First-principles data

At the hybrid DFT (HSE06) level, SrMg2Bi2 (space group I4/mmm) (-1% equibiaxial strain in (001)) shows a computed smallest valence-to-conduction band gap at the same k-point of 0.649 eV, a strain-induced change in total energy of 1.582 meV per atom and a mean biaxial stress (tension positive) of -0.831 GPa.
According to DFT (PBEsol), Sr3CaNi4C4 (space group I-42m) has a bulk modulus B of 95 GPa.
According to DFT (r2SCAN), AuAlS2 (space group I-42d) has a hole effective mass (harmonic mean over directions) of 0.765 m_0 and a maximum phonon frequency at Γ (simulation cell) of 445.3 1/cm.
At the MACE-MPA-0 (machine-learned potential) level, La2AgCuSi2 (space group P-6m2) shows an E_f of -0.59 eV per atom.